crystal & case & functional & remark & result \\
\hline
amorphous Si₃N₄ film surface with NH₂ and NH site densities of 4.3 and 4.3 nm⁻², respectively & reaction [C2H3O2]* + Hf(NEtMe)4 → NEtMe* + [C2H3O2]Hf(NEtMe)3 (Hf(NEtMe)4 = tetrakis(ethylmethylamido)hafnium) at a full inhibitor layer of acetic acid (bound by AcOH + NH2* → C2H3O2* + NH3; 4.3 per nm²), less one molecule per cell,, 1.16 nm² cell, gas at 10 Pa & transition-state theory on ωB97M-V//r2SCAN+rVV10 & not checked against measurements; crowded by its periodic images; from a constrained structure, not a true saddle; its edge-sharing tetrahedra may be unusually reactive; one patch of a glass that a learned potential made; the slab has a lower form; with estimated vibrations & log₁₀ of the net reaction rate per surface site (s⁻¹) at 150 °C, side reactions ignored -14.2; log₁₀ of the net reaction rate per surface site (s⁻¹) at 250 °C, side reactions ignored -12.5; log₁₀ of the net reaction rate per surface site (s⁻¹) at 350 °C, side reactions ignored -11.4 \\
a-SiO₂ with a surface OH coverage of 4.1 per nm² & reaction [C2H3O2]* + Hf(NO3)4 → NO3* + [C2H3O2]Hf(NO3)3 at a full inhibitor layer of acetic acid (bound by AcOH + OH* → C2H3O2* + H2O; 3.4 per nm²), 1.45 nm² cell, gas at 10 Pa & transition-state theory on optB88-vdW//r2SCAN+rVV10 & not checked against measurements; an unconfirmed saddle; one patch of a glass that a learned potential made; the slab has a lower form; with estimated vibrations & log₁₀ of the net reaction rate per surface site (s⁻¹) at 150 °C, side reactions ignored -8.1; log₁₀ of the net reaction rate per surface site (s⁻¹) at 250 °C, side reactions ignored -5.6; log₁₀ of the net reaction rate per surface site (s⁻¹) at 350 °C, side reactions ignored -5.3 \\
a-HfO₂ with a surface OH coverage of 6.7 per nm² & reaction [C6H13S]* + Hf(NMe2)4 → NMe2* + [C6H13S]Hf(NMe2)3 (Hf(NMe2)4 = tetrakis(dimethylamido)hafnium) at a full inhibitor layer of hexanethiol (bound by HexSH + OH* → C6H13S* + H2O; 4.2 per nm²), less one molecule per cell,, 1.19 nm² cell, gas at 10 Pa & transition-state theory on HSE06-D3(BJ)//r2SCAN+rVV10 & not checked against measurements; from a constrained structure, not a true saddle; in the adsorbed product the ligand only bridges to the surface; one patch of a glass that a learned potential made; the constraint may raise the top; the separated products may be too high; with estimated vibrations & log₁₀ of the net reaction rate per surface site (s⁻¹) at 150 °C, side reactions ignored -10.4; log₁₀ of the net reaction rate per surface site (s⁻¹) at 250 °C, side reactions ignored -9.5; log₁₀ of the net reaction rate per surface site (s⁻¹) at 350 °C, side reactions ignored -8.9 \\
clean Ru(0001) & reaction Ta(NMe2)5 → Ta(NMe2)4* + NMe2* (Ta(NMe2)5 = pentakis(dimethylamido)tantalum) at a full inhibitor layer of bis(dimethylamino)dimethylsilane (bound by SiMe2(NMe2)2 → SiC6H17N2* + ½ H2; 1.9 per nm²), 1.57 nm² cell, gas at 10 Pa & transition-state theory on r2SCAN+rVV10 & not checked against measurements; a product has no bond to the surface, and might desorb; an unconfirmed saddle; the inhibitors move aside, over an unknown barrier; the product can fall back, so it assumes a further step that takes 1 s; with estimated vibrations & log₁₀ of the net reaction rate per surface site (s⁻¹) at 150 °C, side reactions ignored -27.9; log₁₀ of the net reaction rate per surface site (s⁻¹) at 250 °C, side reactions ignored -26.0; log₁₀ of the net reaction rate per surface site (s⁻¹) at 350 °C, side reactions ignored -24.9 \\
bare TiN(100) & reaction [C5H4N]* + Ru(PhEt)(Et-chd) → [C5H4N]Ru(PhEt)* + Et-chd (Ru(PhEt)(Et-chd) = (1-ethyl-1,4-cyclohexadiene)(ethylbenzene)ruthenium) at a full inhibitor layer of pyridine (bound by pyridine → C5H4N* + ½ H2; 4.5 per nm²), less one molecule per cell,, 1.78 nm² cell, gas at 10 Pa & transition-state theory on optB88-vdW//r2SCAN+rVV10 & not checked against measurements; from a constrained structure, not a true saddle; its electronic state is in doubt; the final products' energy is unknown; with estimated vibrations & log₁₀ of the net reaction rate per surface site (s⁻¹) at 150 °C, side reactions ignored -54.0; log₁₀ of the net reaction rate per surface site (s⁻¹) at 250 °C, side reactions ignored -43.9; log₁₀ of the net reaction rate per surface site (s⁻¹) at 350 °C, side reactions ignored -37.1 \\
a-Ta₂O₅ with a surface OH coverage of 4.7 per nm² & reaction [C4H9S]* + Hf(NMe2)4 → NMe2* + [C4H9S]Hf(NMe2)3 (Hf(NMe2)4 = tetrakis(dimethylamido)hafnium) at a full inhibitor layer of butanethiol (bound by BuSH + OH* → C4H9S* + H2O; 3.1 per nm²), 1.27 nm² cell, gas at 10 Pa & transition-state theory on ωB97M-V//r2SCAN+rVV10 & not checked against measurements; no saddle was found; one patch of a glass that a learned potential made; the adsorbed product is only the whole precursor, with a bridging ligand; the products lie above the transition state; the slab has a lower form; with estimated vibrations & log₁₀ of the net reaction rate per surface site (s⁻¹) at 150 °C, side reactions ignored 3.9; log₁₀ of the net reaction rate per surface site (s⁻¹) at 250 °C, side reactions ignored 3.8; log₁₀ of the net reaction rate per surface site (s⁻¹) at 350 °C, side reactions ignored 3.7 \\
clean Mo(110) & reaction [C4H9S]* + SiH2(NEt2)2 → NEt2* + [C4H9S]SiH2(NEt2) (SiH2(NEt2)2 = bis(diethylamino)silane) at a full inhibitor layer of butanethiol (bound by BuSH → C4H9S* + ½ H2; 5.9 per nm²), 1.54 nm² cell, gas at 10 Pa & transition-state theory on r2SCAN+rVV10 & not checked against measurements; a structure isn't fully relaxed; from a constrained structure, not a true saddle; the final products' energy is unknown; with estimated vibrations & log₁₀ of the net reaction rate per surface site (s⁻¹) at 150 °C, side reactions ignored -85.8; log₁₀ of the net reaction rate per surface site (s⁻¹) at 250 °C, side reactions ignored -70.1; log₁₀ of the net reaction rate per surface site (s⁻¹) at 350 °C, side reactions ignored -59.3 \\
a-Al₂O₃ with a surface OH coverage of 7.2 per nm² & reaction MoCl5 → MoCl4* + Cl* at a full inhibitor layer of butylsilane (bound by SiH3(nBu) + H* → SiC4H11* + H2; 2.7 per nm²), less one molecule per cell,, 1.11 nm² cell, gas at 10 Pa & transition-state theory on optB88-vdW//r2SCAN+rVV10 & not checked against measurements; from a constrained structure, not a true saddle; in the adsorbed product the ligand only bridges to the surface; one patch of a glass that a learned potential made; the constraint may raise the top; the product can fall back, so it assumes a further step that takes 1 s; the slab has a lower form; with estimated vibrations & log₁₀ of the net reaction rate per surface site (s⁻¹) at 250 °C, side reactions ignored -3.9; log₁₀ of the net reaction rate per surface site (s⁻¹) at 400 °C, side reactions ignored -6.1; log₁₀ of the net reaction rate per surface site (s⁻¹) at 550 °C, side reactions ignored -7.5 \\